Q: What does LDA give for SrTiO3 with the perovskite structure ((110) film clamped to the lattice of BaSnO3, space group Cc) (remark: not checked against measurements)?
A: The strain energy relative to the unstrained cell is 353.4 meV per formula unit, the avg. in-plane stress (tensile +, compressive −) is 13.8 GPa and the biaxial strain (positive = tensile) is 6.00 %.

Q: What does transition-state theory on rev-vdW-DF2//r2SCAN+rVV10 (no better than guessing on published processes) give for the initial uptake of MoO2Cl2 after the inhibitor (dimethylamino)trimethylsilane (100 Pa; a layer with a one-molecule gap in each cell wherever it stays) on bare Mo(110) versus α-cristobalite SiO2(101) with 4.9 single silanols per nm² (precursor at 10 Pa) (remark: this method missed its lab check on sticking probabilities; first steps on ideal surfaces, not a film's selectivity; this approach missed its lab check on selectivity; uptake on Mo(110) may be too high; uptake on hydroxylated cristobalite may be too high)?
A: The log10 of the uptake rate on Mo(110) over that on hydroxylated cristobalite (250 °C) is 6.9, the log10 of the uptake rate on Mo(110) over that on hydroxylated cristobalite (400 °C) is 6.5 and the log10 of the uptake rate on Mo(110) over that on hydroxylated cristobalite (550 °C) is 6.2.

Q: What does r2SCAN+rVV10 give for the reaction Ru(EtCp)2 → C14H17Ru* + H* (by C-H scission; Ru(EtCp)2 = bis(ethylcyclopentadienyl)ruthenium) at a full inhibitor layer of HCOOH (bound by HCOOH → CHO2* + ½ H2; 7.6 per nm²) on clean Ru(0001) (1.57 nm² cell) (remark: not checked against measurements; from a constrained structure, not a true saddle)?
A: The E_TS relative to the separated reactants is 2.49 eV, the activation energy from the adsorbed state is 3.40 eV and the change in transition-state energy due to the inhibitor (inhibited − uninhibited, most favorable site on each) is 4.78 eV.

Q: What does HSE06 on r2SCAN geometries give for an O atom (bonded to 2 Ga and 1 Zn; 3.08 Å from the defect) at an O vacancy holding one H (charge -1; as H on metal; the missing O was bonded to 2 In and 2 Zn; nearest metals In at 1.7 Å, Zn at 1.8 Å, In at 2.1 Å, Zn at 2.3 Å and Ga at 3.4 Å) in amorphous InGaZnO4 of low density (5.24 g/cm³) (remark: such values missed their lab check; a learned potential made the glass; it may ionize in a larger cell; metals trap two of the electrons, and in HSE06 such forms are almost never as stable as charge +1)?
A: The ¹⁷O quadrupole coupling constant (C_Q) is 5.40 MHz.

Q: What does scalar-relativistic r2SCAN give for an isolated pair of neutral H and Sc atoms (lowest electronic state found, classical scattering by the repulsive part of the potential, Sc striking H at rest, by laboratory energy) (remark: not checked against measurements)?
A: The S_n(E = 4560 eV) is 159 eV Å², the S_n(E = 13680 eV) is 208 eV Å², the S_n(E = 45599 eV) is 208 eV Å² and the S_n(E = 136797 eV) is 165 eV Å².

Task: estimate the rev-vdW-DF2 result for breakdown of Mo(CH3)Cl already adsorbed on molybdenum (321) into MoCl* and CH3* (remark: this method missed its lab check).
Answer: activation barrier relative to the adsorbed reactant 0.21 eV

Q: What does rev-vdW-DF2 give for substitutional Cl at the Si site 0.6 Å below the Co/Si-terminated CoSi(100) surface (Cl relaxes off the site) (remark: this method missed its lab check on pure metals; reference state: run without spin, though it may be magnetic)?
A: The seg. energy (ref. like site at depth 4.4 Å, negative favors this site) is -3.57 eV.

Q: What does HSE06 on r2SCAN+rVV10 geometries give for a substrate-free HfO2 film 8 cation layers thick, cut parallel to the (112) plane of the tetragonal P42/nmc crystal (indexed on a 3.6 × 3.6 × 5.2 Å cell, at +1.5% biaxial strain, bare) (remark: not checked against measurements; it may have no barrier to the lower form; only metastable; the k-mesh can miss a band edge)?
A: The electron affinity E_ea of the termination with the higher vacuum energy, using the bulk conduction band edge is 1.60 eV and the χ (bulk CBM, lower-E_vac side) is 0.76 eV.

Q: What does PBE0-D3(BJ)/SMD//B3LYP-D4 give for the aqueous cleavage of the Si-O bond of Si(NHSiH3)2(OH)-OSiH3 (a cluster model of silicon oxynitride) by water (3 further explicit waters, in pure water, associative path) (remark: this method missed its lab check)?
A: The activation free energy at 25 °C (largest rise from the reactants or any earlier minimum) is 81.9 kJ/mol and the log₁₀(k_TST/s⁻¹) per bond (pure H₂O, 25 °C) is -1.6.

Task: estimate the r2SCAN-D4/SMD//B3LYP-D4 result for the cleavage of the Zn–O bond of the Zn(OH)(H2O)2–OZn(OH)(H2O)2 cluster by HF in aqueous solution (model of In, Ga, Zn or Sn oxide, e.g. IGZO or ITO) (3 further explicit waters, etchant at 1 mol/L, a path on which the metal first binds the new group) (remark: this method missed its lab check; the change with temperature is unreliable; the metal has fewer neighbors than in many solids, so may react far more easily than its film; the metal may hold too few waters; ωB97M-V's barriers on metals are below measured ones; forms with a further bridge, which can be much lower, were left out).
Answer: log₁₀(k_TST/s⁻¹) per bond (80 °C, [etchant] = 1 M) 8.4

Task: estimate the ωB97M-V//ωB97X-D3(BJ) result for the gas-phase dissociation HfF4(PH3)⁻ → HfF4⁻ + PH3 (remark: not checked against measurements).
Answer: ΔE_diss(0 K) 0.16 eV

Task: estimate the HSEsol result for substitutional arsenic paired with substitutional arsenic (AsSi–AsSi) in diamond cubic silicon in Fd-3m (in its lowest form at each charge) (remark: the pair may not be bound).
Answer: trap level E_t − E_v (0/+) 0.79 eV, pressure coefficient of the (+1/0) transition level relative to the valence band maximum -5 meV/GPa and d[E_C − ε(+1/0)]/dP -12 meV/GPa

Q: What does r2SCAN-D4//ωB97X-D3(BJ) give for the gas-phase dissociative ionization e⁻ + Al(SiMe3)Cl2 → AlCl2⁺ + SiMe3 + 2 e⁻ (remark: not checked against measurements)?
A: The reaction threshold energy from thermochemistry at 0 K is 10.80 eV.

Task: estimate the RPBE on rescaled rev-vdW-DF2 geometries result for the Ga_Ir defect 0.6 Å beneath the Si-terminated (011) surface of IrSi (axes b < a < c, Ga relaxes off the site) (remark: the same calculation in rev-vdW-DF2 missed its lab check on pure metals; reference state: a whole plane shifted sideways, so it may depend on the slab's size).
Answer: seg. energy (ref. like site at depth 3.5 Å, negative favors this site) -0.52 eV

Q: What does r2SCAN-D4//ωB97X-D3(BJ) give for the gas-phase dissociative ionization e⁻ + Ru(acac)2 → Ru(acac) + acac⁺ (rearranged) + 2 e⁻ (acac: acetylacetonato) (remark: not checked against measurements; a ground state's spin is unsure)?
A: The reaction threshold energy from thermochemistry at 0 K is 13.17 eV.

Q: What does RPBE//r2SCAN+rVV10 give for the etch step (*O)3SiF + HCOOH(g) → (*O)2SiF(OCHO) + *OH (HCOOH breaking the Si-O back bond) on amorphous SiO2 with a surface OH concentration of 4.1 × 10¹⁴ cm⁻² (at the Si that starts bonded to F at 1.59, O at 1.60, O at 1.61 and O at 1.63 Å, whose 1.63 Å bond breaks, 1.45 nm² cell) (remark: not checked against measurements; one patch of a glass that a learned potential made; one site of one small amorphous model; the reference surface relaxed to a lower form; the surface is metastable, as it has a lower form)?
A: The initial-state adsorption energy E_ad (negative for binding) is -0.05 eV, the product energy relative to the separated reactants is -0.49 eV and the ΔE_r for the best of the sites examined (separated reactants to product) is -0.67 eV.

Task: estimate the r2SCAN-D4//PBE0-D3(BJ) result for the gas-phase reaction Mo(iPr)F5 → MoF5 + iPr.
Answer: DH_298 (bond dissociation enthalpy) 121.2 kJ/mol

Task: estimate the rev-vdW-DF2 result for an adatom of Au on free-standing monolayer MoS2 (2H) under 2% biaxial compression.
Answer: most stable charge state for E_F at midgap 0.00 e

Q: What does ωB97M-V/SMD//B3LYP-D4 give for the aqueous cleavage of the Si-N bond of Si(NH2)3-N(SiH3)2 (a cluster model of silicon nitride) by HF2⁻ (3 further explicit waters, etchant at 1 mol/L, associative path) (remark: this method missed its lab check)?
A: The G_rel of the reactant complex (RC) at 25 °C, with the infinitely separated reactants set to zero is 23.8 kJ/mol, the ΔG‡(TS1) vs. separated reactants (Si–F formation, 25 °C) is 36.7 kJ/mol, the Gibbs energy of the addition intermediate at 25 °C measured from the isolated reactants is -8.7 kJ/mol, the ΔG(separated reactants → TS2) for Si–N bond cleavage with transfer of hydrogen at 25 °C is 77.9 kJ/mol and the G_rel of the product complex (25 °C, reference: infinitely separated reactants) is -29.3 kJ/mol.

Q: What does r2SCAN+rVV10 give for one Cu adatom on Cu(100) with substitutional Pb at x = 0.25 in the first atomic layer (remark: the added element's arrangement is assumed)?
A: The nearest-neighbor Cu distance at the saddle point of the minimum-barrier hop is 2.25 angstrom, the perpendicular height at the transition state for the most favourable hop, referenced to the clean surface's highest atom is 1.17 angstrom, the Bader charge at the saddle point of the lowest-barrier hop is -0.01 e and the magnitude of the adatom's Hirshfeld magnetic moment (spin only) at the easiest hop's transition state is 0.00 Bohr magnetons.

Task: estimate the LDA result for wurtzite Al0.67Sc0.33N with Ge on 12.5% of the cation sites and compensating vacancies on 4.17% of the cation sites (stress-free, one quasi-random Al24Sc16Ge6N48 cell).
Answer: ε_⊥^S (static, E ⊥ c) 10.34 and static dielectric tensor component ε_33 at fixed strain 13.91

Q: What does ωB97X-D3(BJ) give for gaseous NiI2 (name: nickel diiodide)?
A: The zero-point vibrational energy (ZPVE) is 0.039 eV.

Q: What does DD-PBE0 on HSE06 geometries give for Si on In's site next to interstitial O in bixbyite In2O3 in Ia-3 (charge 0, spin 1/2, on the In site with 6 O at a mean 2.19 Å, about C1 symmetry) (remark: this charge is never the stable one)?
A: The spin population summed over all In atoms is -0.02 electrons, the spin population summed over all O atoms is 1.01 electrons and the spin population summed over all Si atoms is 0.01 electrons.

Q: What does ωB97M-V//ωB97X-D3(BJ) give for the gas-phase dissociation GeMe3(NHMe)⁺ → GeMe2(NHMe)⁺ + CH3 (remark: not checked against measurements)?
A: The ΔE_diss(0 K) is 1.39 eV.